DFT results

When Ti₂InN [P6₃/mmc, No. 194] is calculated with optB88-vdW, the electronic DOS in a window of about ±0.2 eV centered on the Fermi energy is 0.569 states/eV per atom.

When Nb₃B₄ [Immm, No. 71] (-1.6% biaxial strain in the (100) plane) is calculated with r2SCAN+SOC, the electronic DOS in a window of about ±0.2 eV centered on the Fermi energy is 0.268 states/eV per atom, the E(ε) − E(0) is 10.89 meV per atom and the avg. in-plane stress (+ = tension) is -10.75 GPa.

We ran r2SCAN+rVV10 on OsTlOCl₄ [C2/m, No. 12] (+3% biaxial strain in the (100) plane, other dimensions held) and found that its electronic DOS in a window of about ±0.2 eV centered on the Fermi energy is 0.526 states/eV per atom, its E(ε) − E(0) is 21.34 meV per atom and its avg. in-plane stress (+ = tension) is 4.774 GPa.

When Au₂HgGeTe₄ [I4̄2m, No. 121] (on the lattice of Au2HgSiTe4) is calculated with r2SCAN, the electronic DOS in a window of about ±0.2 eV centered on the Fermi energy is 0.097 states/eV per atom.